DFT results

DFT (PBE) predicts that hexagonal MgIn2SiO6 in P-6m2 (remark: doubtful) has a hole mass (harmonic mean over directions) of 9.181 m_e.

PET-MAD-S 1.6+D3(BJ) (machine-learned potential) predicts that In2Ga2SSe3 in P3m1 (-1% biaxial strain in the (0001) plane) has a lowest optical phonon at the zone centre (negative if imaginary) of 19.82 cm⁻¹.

DFT-LDA predicts that hexagonal InP in P6_3mc (under 10 GPa pressure) (remark: doubtful) has a static dielectric constant of 11.7. When InP (cubic, F-43m) at ambient pressure is measured, the static permittivity is 12.4.

PW91 gives hexagonal BAl3C3 in P6_3/mmc (remark: doubtful: it includes the strain energy of another functional's geometry) a formation energy of 0.60 eV/atom.

DFT (PBEsol) predicts that an atomically thin sheet of SnSSe has a computed smallest direct gap of 1.064 eV.

DFT (PBEsol) gives wurtzite ZnS (initialized in the wurtzite phase) a density of 4.209 g/cm³, a mean distance to the nearest neighbour of 2.319 Å, a lattice constant a of 3.782 Å, a lattice constant c of 6.207 Å and a shortest distance from Zn to another atom of 2.319 Å. As measured, it has a density of 4.089 g/cm³ (wurtzite 2H, X-ray density) and a = 3.811, c = 6.234 Å (wurtzite, from (10-10) surface unit mesh, LEED intensity analysis).

DFT (PBEsol) gives tetragonal NiGaSn in I4mm a density of states within about 0.2 eV of the Fermi level of 0.588 states/eV per atom and a mean Fermi velocity of 6.841 10⁵ m/s.

DFT (PBEsol) predicts that hexagonal TaWN2 in P-6 has a volume of 11.0 Å³/atom.

DFT-LDA gives monoclinic HfZrTiSiO8 in P2 (under biaxial strain of +1% in the (100) plane) a computed smallest direct gap of 2.647 eV.

DFT (PBE) gives hexagonal YLuO3 in P6_3/mmc a formation energy of -3.59 eV/atom.

MACE-MPA-0 (machine-learned potential) gives trigonal Na2TeO in P31m a shear modulus (Hill average) of 9.31 GPa, a Young's modulus (Hill average) of 24.64 GPa, an elastic constant C11 of 40.44 GPa, an elastic constant C12 of 14.99 GPa, an elastic constant C13 of 9.30 GPa and an elastic constant C33 of 62.23 GPa.

PET-OMAD-S+D3(BJ) (machine-learned potential) predicts that Cd2SeTe in P3m1 (+2.4% biaxial strain in the (0001) plane) has an energy relative to the unstrained cell of 8.121 meV/atom and a mean in-plane stress, positive in tension of 1.773 GPa.

SevenNet-l3i5 (machine-learned potential) gives rhombohedral AgCuAl in R3m a formation energy of -0.05 eV/atom.

DFT (PBEsol) gives Si5C4Sn in R3m (at 10 GPa) a lattice constant a of 3.176 Å, a lattice constant c of 43.23 Å, a density of 4.052 g/cm³, a mean distance to the nearest neighbour of 1.873 Å, a shortest distance from Sn to its first shell of neighbours of 2.076 Å and a longest distance from Sn to its first shell of neighbours of 2.076 Å.

HSE06@PBE gives BiSb3Se2Te4 in Cm (+1.5% uniaxial strain along [010]) (remark: doubtful: the step to a band edge, which was taken from another method's bands, may not hold here) a computed band gap of 0.00 eV.

PET-OMat-S (machine-learned potential) gives hexagonal TaW2N3 in P-6m2 a lowest optical phonon at the zone centre (negative if imaginary) of 76.78 cm⁻¹.